Simulation summary

| compound | space group | case | theory | remark | result |
|---|---|---|---|---|---|
| PdSr$_{2}$H$_{4}$ | I4/mmm | - | PET-MAD-S 1.6 (machine-learned potential) | without LO-TO splitting | maximum zone-center phonon frequency (no LO-TO splitting) 1718 cm-1 |
| Sc$_{2}$Se$_{2}$Te | Immm | at 2 GPa | r²SCAN | - | cell volume per atom 26.0 Å³/atom |